Simulation summary

DD-r²SCAN predicts that a substitutional In impurity in C (#227) (total spin moment of 1 μB in the 0 charge state and 0 μB in the -1 charge state) has a configuration coordinate displacement ΔQ for the 0/-1 transition of 0.48 amu^½ Å and a ΔR<sub>max</sub> between charge states 0 and -1 of 0.03 Å.
r²SCAN gives the H-Ca pair (H<sub>i</sub>–Ca<sub>Hf</sub>) in monoclinic HfO<sub>2</sub> (#14) (total spin moment of 1 μB in the 0 charge state and 0 μB in the -1 charge state) (remark: one charge is never the lowest (negative U)) a configuration coordinate displacement ΔQ for the 0/-1 transition of 2.70 amu^½ Å and a ΔR<sub>max</sub> between charge states 0 and -1 of 0.20 Å.
r²SCAN predicts that Fe replacing B in c-BN (total spin moment of 5 μB in the 0 charge state and 4 μB in the -1 charge state) has a configuration coordinate displacement ΔQ for the 0/-1 transition of 0.34 amu^½ Å and a ΔR<sub>max</sub> between charge states 0 and -1 of 0.03 Å.
r²SCAN predicts that Mn replacing Al in 2H-AlN (total spin moment of 4 μB in the 0 charge state and 5 μB in the -1 charge state) has a configuration coordinate displacement ΔQ for the 0/-1 transition of 1.14 amu^½ Å and a ΔR<sub>max</sub> between charge states 0 and -1 of 0.19 Å.
HSE06 predicts that indium interstitial close to the amorphous Al<sub>2</sub>O<sub>3</sub>/amorphous InGa<sub>3</sub>Zn<sub>2</sub>O<sub>8</sub> interface (5.7 Å into the amorphous InGa3Zn2O8 from interface 2, bonded to 6 O at charge +3, bonded to 1 In + 3 O at charge +1) (remark: one site in one model; one charge is only metastable; the glass itself may hold the carrier; not converged with the cell's size; this method missed its lab check; includes rebonding) has a configuration coordinate displacement ΔQ for the +3/+1 transition of 22.4 amu^½ Å.
DD-r²SCAN gives the vacancy-N pair (V<sub>Si</sub>–N<sub>C</sub>) in 4H-SiC (C_h–Si_k site pair, total magnetization 1 μ_B (q = -2) and 0 μ_B (q = -3)) a configuration coordinate displacement ΔQ for the -2/-3 transition of 0.76 amu^½ Å and a ΔR<sub>max</sub> between charge states -2 and -3 of 0.07 Å.
DD-r²SCAN gives the Sc-P pair (Sc<sub>Ga</sub>–P<sub>N</sub>) in α-GaN (total spin moment of 1 μB in the +1 charge state and 0 μB in the 0 charge state) (remark: the pair isn't bound at some charges) a configuration coordinate displacement ΔQ for the +1/0 transition of 1.61 amu^½ Å and a ΔR<sub>max</sub> between charge states +1 and 0 of 0.10 Å.
r²SCAN gives As replacing O in monoclinic ZrO<sub>2</sub> (#14) (O site type: 3 × Zr at mean 2.09 Å, spin polarization 1 μB at q = +2 and 0 μB at q = +1) (remark: it has rearranged away from the named sites; one charge is never the lowest (negative U)) a configuration coordinate displacement ΔQ for the +2/+1 transition of 3.67 amu^½ Å and a ΔR<sub>max</sub> between charge states +2 and +1 of 0.30 Å.